DFT results

cubic double perovskite Sr2AlNbO6, (111) in-plane biaxial strain of +2.25% by BEEF-vdW (remark: doubtful: the result may have an error that comes from the set-up or the analysis) => electron effective mass m* 0.98 m_0